First-principles data

When BH2 adsorbed on (CH3)3CN-precovered Mo(110) with 1.7 (CH3)3CN per nm² (1.75 nm² cell) is calculated with rev-vdW-DF2, the d(B_ads–Mo_surf), shortest is 2.15 Å, the d(H_ads–Mo_surf), shortest is 2.10 Å and the length of the B–H bond in the adsorbed state is 1.25 Å.